{"compound": "Al2SeSCl2", "space_group": "Pm", "method": "rev-vdW-DF2", "electron effective mass [m_0]": 0.31}